First-principles data

According to one-shot HSE06 on r2SCAN+rVV10 orbitals and geometries, a free-standing ($\bar{1}$11) slab of monoclinic (P21/c) HfO$_{2}$ with 6 cation layers (bare, doped with 1 La for Hf and 1 interstitial H per 44 Å² cell, dopants in the second cation layer) (remark: not checked against measurements) has a solution energy (taking up hexagonal La2O3 and H2O and giving off monoclinic HfO2) of 1.042 eV per La.